We ran r²SCAN+rVV10 with HSE06 band edges on BeO2H2(001) (P2_12_12_1) contacted by YPt3(100) (Pm-3m) (remark: this method failed a lab check: a barrier's change between two metals on one substrate) and found that its electron barrier is 2.42 eV and its hole barrier is 5.18 eV.